Calculated properties

C10H7N3 [P-1, #2]; r²SCAN+rVV10 shifted to the HSE06 gap; photon energy hν at the 1 per micron onset of direct absorption: 3.65 eV; calculated absorption onset relative to the band gap: 0.18 eV; photon energy hν at the 10 per micron onset of direct absorption: 3.89 eV; direct absorption coefficient at 589 nm: 0.00 per μm; maximum theoretical PV efficiency for a 0.5-micrometer-thick absorber (direct absorption only): 1.0 %
Sr4PtAg [P4/mmm, #123]; r2SCAN; volume-specific absorption cross-section σ_abs/V of a small sphere in H₂O (400–700 nm): 54 μm²/μm³; volume-specific absorption cross-section σ_abs/V of a small sphere in H₂O (700–1350 nm): 5.8 μm²/μm³